Calculated properties

Compound, Symmetry, System, Theory, Remark, Result
orthorhombic SnGeSi2O8, Cmm2, "In_{Si} center (site 1 of 2), 1/4 substitution", PBEsol, doubtful, net spin magnetization integrated over the cell 0.241 μB; largest local magnetic moment (spin contribution) 0.033 μB
theta-Al2O3, -, "Hg_{Al} center (6-fold site), 1/12 substitution", PBE, -, net spin magnetization integrated over the cell 1 μB; largest local magnetic moment (spin contribution) 0.200 μB
Al4PAsSb2, R3m, "neutral As vacancy, 32-atom cell", PBE+D3, doubtful, net spin magnetization integrated over the cell 0.001 μB; largest local magnetic moment (spin contribution) 0.000 μB
Ba2ZrSnO6, Fm-3m, "Nb substituting for Sn, 1 in 4", r2SCAN, -, net spin magnetization integrated over the cell 1 μB
cubic Mg3P2, -, "v_{P}^{0} center (site 2 of 2), supercell of 40 atoms", r2SCAN, -, net spin magnetization integrated over the cell 0.919 μB; largest local magnetic moment (spin contribution) 0.030 μB
rhombohedral InAl3O6, R3, "v_{In}^{0} center, supercell of 40 atoms", rVV10, -, net spin magnetization integrated over the cell 2.999 μB; largest local magnetic moment (spin contribution) 0.427 μB
Si, -, "O_{Si} center, 1/54 substitution", AM05, doubtful, net spin magnetization integrated over the cell 0.248 μB; largest local magnetic moment (spin contribution) 0.132 μB
monoclinic CdZn4SSe4, Cm, "Ga_{Zn} center (site 1 of 4), 1/12 substitution", PBEsol, "doubtful: the moment doesn't fit the electron count, so bands are partly filled on this k-mesh", net spin magnetization integrated over the cell 0.779 μB; largest local magnetic moment (spin contribution) 0.208 μB
monoclinic ScCu3In2O6, C2/m, "v_{In}^{0} center, supercell of 36 atoms", PBEsol, -, net spin magnetization integrated over the cell 3 μB; largest local magnetic moment (spin contribution) 0.225 μB
wurtzite AlAs, -, "v_{As}^{0} center, supercell of 36 atoms", LDA, doubtful, net spin magnetization integrated over the cell 0.244 μB; largest local magnetic moment (spin contribution) 0.012 μB
trigonal HfSSe, P3m1, "Sb_{S} center (site 3 of 3), 1/12 substitution", PBE+D3(BJ), doubtful, net spin magnetization integrated over the cell 0.285 μB; largest local magnetic moment (spin contribution) 0.065 μB
tetragonal HfTiSi2O8, I-4m2, "N_{O} center (site 2 of 2), 1/24 substitution", LDA, -, net spin magnetization integrated over the cell 1 μB; largest local magnetic moment (spin contribution) 0.492 μB